tetragonal BaMg2InGa (I4mm), (001) face, Ba-terminated, with Ga beneath and, on the other side, In-terminated, with 2 Mg beneath
functional: r2SCAN meta-GGA
mean surface energy: 0.88 J/m²
mean tensile surface stress averaged over directions: 0.6 N/m